DFT results

monoclinic Nb4Mo2Ge3C3 in C2/c
functional: r²SCAN
formation energy: -0.43 eV atom⁻¹

C4H12N4O7Zn in P-1
functional: r2SCAN+rVV10
formation energy: -0.43 eV atom⁻¹

monoclinic Ag6AuZn2 in C2/m
functional: r²SCAN
formation energy: -0.06 eV atom⁻¹

orthorhombic Rb2MgTe2 in Ibam
functional: r2SCAN+rVV10
formation energy: -1.25 eV atom⁻¹

cubic Ra2NdPtO6 in Fm-3m
functional: r²SCAN
formation energy: -2.36 eV atom⁻¹

orthorhombic C2H8NO3P in P2_12_12_1
functional: r2SCAN+rVV10
formation energy: -0.82 eV atom⁻¹

Gd11Ni4In9 in Cmmm
functional: r²SCAN
formation energy: -0.57 eV atom⁻¹

hexagonal PtCd2Ga in P6_3/mmc
functional: r²SCAN
formation energy: -0.42 eV atom⁻¹

tetragonal Y4RuPd3 in P4/mmm
functional: r²SCAN
formation energy: -0.78 eV atom⁻¹

orthorhombic Sr3Pd3Al8 in Immm
functional: r²SCAN
formation energy: -0.53 eV atom⁻¹

Sc5ZrAg4 in P4/mmm
functional: r²SCAN
formation energy: -0.20 eV atom⁻¹

orthorhombic Sr3Sn2S7 in Pbam
functional: r²SCAN
formation energy: -1.48 eV atom⁻¹